Calculated properties

Formula; System; Method; Remark; max. Ne depth relative to the highest host atom (positive below, negative above) [Å]; Closest approach d_min of the incident particle to any Si atom [Å]; Energy of the most energetic Si recoil in the target [eV]
bare (100) face of Si with tilted dimers in p(2×2) periodicity; one impact of a neutral 50 eV Ne atom, normal incidence, impact line 1.79 Å from a top Si atom and 0.84 Å from another Si atom 1.4 Å below the top, slab at 0 K; r²SCAN molecular dynamics; one trajectory, not a mean; 5.26; 1.22; 9.34